CsBeBr3 (space group C2/m), Se substituting for Br (5-fold site), 1 in 24 by GGA-PBEsol -> calculated widest band gap in the vicinity of the Fermi level 3.411 eV, calculated E_gap (HOMO-LUMO) 0.371 eV
In7GaP6As2 (space group Pm), neutral vacant In site (site 7 of 7), 32 atoms/cell by r²SCAN -> calculated widest band gap in the vicinity of the Fermi level 0.662 eV, calculated E_gap (HOMO-LUMO) 0.000 eV
InGa3P2As2 (space group Amm2) by HISS -> calculated widest band gap in the vicinity of the Fermi level 1.698 eV, calculated E_gap (HOMO-LUMO) 1.698 eV
Sr2AuBiO6 (space group C2/m), Pb substituting for Sr, 1 in 10 by HSE -> calculated widest band gap in the vicinity of the Fermi level 2.472 eV, calculated E_gap (HOMO-LUMO) 2.472 eV